When CsNbO3 (C2/m) is calculated with r2SCAN, the net spin moment is 0.00 μB per atom. We ran r2SCAN on laitakarite (Bi$_4$Se$_3$) and found that its density ρ is 8.02 g/cc, its signed distance to the hull of all other phases (positive above) is 7 meV/atom, its E$_{coh}$ is 2.69 eV/atom and its DOS at the Fermi level is 0.05 per eV per atom. We ran r2SCAN on Ba2CuAsF2 (R3m) and found that its net spin moment is 0.00 μB per atom. When niobium iridium boride (NbIrB$_3$) (Cmcm, No. 63) is calculated with r2SCAN, the energy width of the hyperbolic regime is 0.00 eV, the C* value in CIELAB colour space is 3, the color coordinate L* is 77, the a* (redness/greenness) is 2, the CIE b* is -2 and the smallest eigenvalue of the plasma frequency tensor is 3.26 eV. When Sr$_3$OI$_3$Cl (P$\bar{1}$, No. 2) is calculated with r2SCAN+rVV10, the density ρ is 4.56 g/cc, the signed distance to the hull of all other phases (positive above) is 34 meV/atom and the E$_{coh}$ is 4.21 eV/atom. We ran r2SCAN+rVV10 on beryllium indium telluride (BeIn$_2$Te$_4$) (I$\bar{4}$, No. 82) and found that its cell volume per atom is 31.6 Å³/atom. When cesium nickel tantalum selenide (CsNiTaSe$_3$) (Cmcm, No. 63) (no spin) is calculated with r2SCAN+rVV10, the formation energy from the elements is -0.93 eV/atom. When the Cs-Y-Hg-Cd compound CsYHg$_2$Cd$_2$ (P$\bar{3}$m1, No. 164) is calculated with r2SCAN, the formation energy from the elements is -0.32 eV/atom. We ran r2SCAN+rVV10 on Hf$_2$GaAsTe$_2$ (P$\bar{4}$m2, No. 115) and found that its density ρ is 9.89 g/cc, its signed distance to the hull of all other phases (positive above) is 64 meV/atom, its E$_{coh}$ is 4.92 eV/atom and its DOS at the Fermi level is 0.11 per eV per atom. When Nb$_3$AsTe$_3$ (P6$_3$/m, No. 176) is calculated with r2SCAN, harmonic, the r2SCAN ratio of the top to the bottom of the first phonon gap (1 if gapless) is 1.03, the maximum phonon frequency (r2SCAN) is 261 cm^-1, the lowest zone-centre optical mode frequency calculated with r2SCAN (negative if imaginary) is 56 cm^-1, the Te phonon band center from r2SCAN is 128 cm^-1, the RMS displacement of Te along one axis at 298 K (r2SCAN) is 0.077 angstrom and the RMS displacement of Te along one axis at 0 K (r2SCAN) is 0.0349 angstrom. When beta-PbLi (Pm$\bar{3}$m, No. 221) is calculated with r2SCAN+rVV10, harmonic, the lowest zone-centre optical mode frequency calculated with r2SCAN (negative if imaginary) is 253 cm^-1, the maximum Γ-point phonon frequency ω$_{max}$ (r²SCAN, no non-analytic term correction) is 253 cm^-1, the min. cell-doubling phonon freq. (r2SCAN, imaginary as negative) is -31 cm^-1, the r²SCAN minimum phonon frequency (negative if imaginary, otherwise set to 0) is -31 cm^-1 and the maximum phonon frequency (r2SCAN) is 271 cm^-1. We ran r2SCAN, for the best-conducting or the mean polarisation on ordered Hf$_{0.75}$Zr$_{0.25}$P (P3m1, No. 156) (remark: above a zero of ε1 at 2.03 eV that is too damped to count) and found that its energy of the lowest-lying plasmon mode for the most conducting or the mean polarization is 19.78 eV. We ran G0W0 with spin-orbit coupling on strontium iodate (P2$_1$, No. 4) and found that its calculated band gap E$_g$ is 5.77 eV. When barium platinum germanide (BaPt$_2$Ge$_2$) (P4/nmm, No. 129) is calculated with r2SCAN, the flat-surface solar absorptance is 39 %, the quasi-static Q$_{LSPR}$ (−ε$_1$/ε$_2$) at 532 nm is 0.40, the optical reflectance for 532 nm light is 55 % and the daylight transmittance at a film thickness of 10 nm is 38 %. When TiP$_2$S$_7$ (Fdd2, No. 43) is calculated with a learned potential, Reuss's bound at 300 K, on a structure that the potential relaxed and DFT didn't, the bulk modulus in the Reuss approximation at room temperature computed with a machine-learned force field is 10.2 GPa. We ran r2SCAN+rVV10 on calcium thallium nitride (Ca$_2$Tl$_2$N) (P$\bar{3}$m1, No. 164) and found that its density ρ is 7.21 g/cc, its signed distance to the hull of all other phases (positive above) is -33 meV/atom, its E$_{coh}$ is 3.48 eV/atom and its DOS at the Fermi level is 0.30 per eV per atom. When Hg$_3$SiTe$_2$F$_6$ (P$\bar{3}$m1, No. 164) is calculated with HSE06, the calculated min. direct gap is 3.66 eV. When cesium nonachlorodibismuthate (P$\bar{3}$m1, No. 164) is calculated with r2SCAN, of the electrons alone, at long wavelengths, the birefringence δ is 0.002 and the real part of the refractive index is 1.820. When the Rh-Zn-Al compound Rh$_3$ZnAl$_2$ (P$\bar{3}$m1, No. 164) is calculated with r2SCAN, the cell volume per atom is 13.2 Å³/atom. When LiScC$_2$N$_4$ (C2/m, No. 12) is calculated with PBEsol, the ε$_{inf}$ is 4.53, the lowest zone-centre optical mode frequency is 158 cm^-1, the maximum phonon frequency ω$_{max}$ at Γ (with NAC) is 2231 cm^-1 and the total width of the hyperbolic bands is 496 cm^-1. When LaK$_2$BrF$_4$ (P4/mmm, No. 123) is calculated with PBEsol, the net spin moment is 0.00 μB per atom. We ran time-dependent r2SCAN on tungsten aluminium boride (Cmcm, No. 63) and found that its main peak position of the TDDFT energy-loss function is 23.1 eV. We ran r2SCAN on cryolithionite (Al$_2$Li$_3$Na$_3$F$_{12}$) and found that its net spin moment is 0.00 μB per atom. When Y$_3$Si$_3$Cl$_2$ (C2/m, No. 12) is calculated with r2SCAN+rVV10, the net spin moment is 0.00 μB per atom. We ran r2SCAN on Lu3TlN (Pm-3m) and found that its formation energy from the elements is -1.06 eV/atom. We ran r2SCAN on lanthanum gallium oxide (La$_3$GaO$_6$) (Cmc2$_1$, No. 36) and found that its clamped-ion permittivity ε$_∞$ computed with the r2SCAN functional is 4.03. When NaCaBi (P63/mmc) is calculated with PBE, the density ρ is 4.94 g/cc, the signed distance to the hull of all other phases (positive above) is -26 meV/atom, the E$_{coh}$ is 2.52 eV/atom and the DOS at the Fermi level is 0.01 per eV per atom. When the Li-Sc-In compound LiSc$_2$In (Fm$\bar{3}$m, No. 225) is calculated with a learned potential, at 300 K with vibrations, on a structure that the potential relaxed and DFT didn't, the MLIP atomic volume at room temperature with phonon contributions is 21.45 Å³/atom. We ran r2SCAN on cesium thallium indium chloride (Cs$_2$TlInCl$_6$) (P2$_1$/c, No. 14) and found that its clamped-ion permittivity ε$_∞$ computed with the r2SCAN functional is 3.13. We ran PBEsol, harmonic on potassium strontium bismuth oxide (KSr$_3$BiO$_6$) (R$\bar{3}$c, No. 167) (element: Sr) and found that its lowest zone-centre optic phonon wavenumber calculated with PBEsol (negative when imaginary) is 68 cm^-1, its highest Γ-point phonon frequency without LO-TO splitting (PBEsol) is 542 cm^-1, its lowest phonon frequency at cell-doubling q-points (PBEsol, negative if imaginary) is 51 cm^-1, its most negative imaginary-mode wavenumber calculated with the PBEsol functional (0 if none) is 0 cm^-1, its ω$_{max}$ (PBEsol phonons) is 543 cm^-1 and its average phonon frequency (PBEsol) is 249 cm^-1. When the Ba-Sr-Pb compound BaSrPb (Pmc2$_1$, No. 26) is calculated with r2SCAN+rVV10, the formation energy from the elements is -0.73 eV/atom. When orthorhombic arsenic anhydride is calculated with r2SCAN+rVV10, the net spin moment is 0.00 μB per atom.